DFT results

Compound & Space group & Case & observed & Theory & Remark & Result \\
\hline
Sn2S3Se & C2/m & - & - & r2SCAN+D3(BJ) & - & lattice constant a 24.89 Å; lattice constant b 3.703 Å; lattice constant c 6.404 Å; density 4.797 g/cm³; mean distance to the nearest neighbour 2.592 Å; β of the conventional cell 104.6 ° \\
MoS$_{4}$Te$_{4}$W$_{3}$ & Pm, monoclinic & neutral H in an interstitial position, 24-atom simulation cell & - & r2SCAN+D3(BJ) & - & largest shift of a host atom 0.249 Å \\
Al$_{2}$AsP & P$\bar{4}$m2, tetragonal & neutral As vacancy defect, 32-atom simulation cell & - & rSCAN & - & theoretical widest gap near the Fermi level 0.334 eV; theoretical gap between filled and empty levels 0.179 eV \\
willemite-II Si3N4 & I-43d & Ge substituting for Si, 1 in 12 & undoped Si3N4 (amorphous): band gap = 5.0 eV (298 K) & PBE0@PBE & - & theoretical widest gap near the Fermi level 5.988 eV; theoretical gap between filled and empty levels 5.988 eV \\
AlGaP$_{2}$(010) surface & Pmc2$_{1}$, orthorhombic & 20.0 Å thick film & - & HSE06@PBE & - & electron affinity 3.51 eV \\
AsPd$_{5}$Tl & P4/mmm, tetragonal & neutral Tl antisite on the Pd site (12-fold site), 28-atom host supercell, chemical potentials taken from the elemental phases & - & GGA-PBEsol & - & formation energy 1.69 eV \\
NiAl (nickel monoaluminide) & R$\bar{3}$m, rhombohedral & Co at the Ni position, 1 out of 16 & - & PBE+rVV10L & doubtful: it includes the strain energy of another functional's geometry & substitution energy 0.39 eV \\
Mg (magnesium metal) & R$\bar{3}$m, rhombohedral & neutral single vacancy (site 1 of 2), 27-atom simulation cell & - & LAK & - & density of states within about 0.4 eV of the Fermi level 0.401 states/eV per atom \\